Calculated properties

Pt/Ir(100), single adatom at a close-packed step was studied in transition-state theory on r2SCAN+rVV10 (remark: this method missed its lab check on barriers), where its on-terrace surface-diffusion hopping rate per path at 25 °C equals 6.3e-06 s⁻¹, its on-terrace surface-diffusion hopping rate per path at 100 °C equals 0.021 s⁻¹, its on-terrace surface-diffusion hopping rate per path at 250 °C equals 210 s⁻¹ and its on-terrace surface-diffusion hopping rate per path at 400 °C equals 35000 s⁻¹. a single Sn atom adsorbed at the B step edge (triangular microfacet) of Rh(111) was studied in transition-state theory on PBEsol (remark: the same calculation in r2SCAN+rVV10 missed its lab check on barriers; only a scale, as the barrier is under 3 kT), where its on-terrace surface-diffusion hopping rate per path at 250 °C equals 8.4e+10 s⁻¹ and its on-terrace surface-diffusion hopping rate per path at 400 °C equals 1.6e+11 s⁻¹. a single Ag adatom at a B step (with a triangular microfacet) of Ru(0001) was studied in transition-state theory on RPBE with PBEsol's prefactor (remark: the same calculation in r2SCAN+rVV10 missed its lab check on barriers; only a scale, as the barrier is under 3 kT), where its on-terrace surface-diffusion hopping rate per path at 25 °C equals 1.2e+11 s⁻¹, its on-terrace surface-diffusion hopping rate per path at 100 °C equals 1.9e+11 s⁻¹, its on-terrace surface-diffusion hopping rate per path at 250 °C equals 3.2e+11 s⁻¹ and its on-terrace surface-diffusion hopping rate per path at 400 °C equals 4.3e+11 s⁻¹.